Calculated properties

Task: estimate the r2SCAN+rVV10 result for the reaction Ga(CH3)3(g) → Ga(CH3)2* + CH3* (dissociative adsorption; Ga(CH3)2 goes to the N atom and CH3 to the Ga atom) at two bonded surface atoms (bare Ga and bare N) on clean (101̄0) face of GaN in which one indium atom occupies the nearest like surface site sharing no bond with the reaction site (1.32 nm² surface cell).
Answer: bond distance of the new Ga-N bond in the product state 1.91 Å and bond distance of the new C-Ga bond in the product state 1.98 Å

Q: What does r2SCAN+rVV10 give for the reaction Ga(CH3)3(g) → Ga(CH3)2* + CH3* (dissociative adsorption; Ga(CH3)2 goes to the N rest atom and CH3 to the Al adatom) at an adatom and the nearest rest atom (bare Al and bare N) on clean AlN(0001̄)-(2×2) with Al adatoms (1.00 nm² surface cell)?
A: The bond distance of the new Ga-N bond in the product state is 1.88 Å and the bond distance of the new C-Al bond in the product state is 1.95 Å.